DFT results

OH-terminated amorphous SiO₂ (4.1 OH nm⁻²), bis(ethylbenzene)molybdenum adsorbed on a full inhibitor layer of trimethoxy(propyl)silane (bound by Si(nPr)(OMe)3 + H* → SiC5H13O2* + CH4O; 2.8 per nm²), slab cell with a surface area of 1.45 nm² / transition-state theory on r²SCAN+rVV10 (remark: not checked against measurements; one patch of a glass that a learned potential made; the slab has a lower form; with estimated vibrations) / molecular desorption activation energy from the local Arrhenius slope at 250 °C 0.61 eV / log10(A_des / s⁻¹) for molecular desorption at 250 °C 18.4 / log10 of the rate constant for non-dissociative desorption in s⁻¹ at 150 °C 11.2 / log10 of the rate constant for non-dissociative desorption in s⁻¹ at 250 °C 12.6